First-principles data

MgWFe₄ (No. 216) by r2SCAN => unscreened plasma energy of free electrons 3.19 eV, lowest plasmon 19.73 eV, sunlight absorbed by an opaque piece 39 %, daylight through a 10 nm film 15 %, mean interband ε2 from 800 to 2500 nm 46
BaSrSb2As2 (Pm) by r2SCAN+rVV10 => shear modulus 23.6 GPa, Young's modulus 59.3 GPa, Poisson ratio 0.26, density 5.63 g/cm³, hydrostatic bulk modulus 40.0 GPa, universal anisotropy index 0.57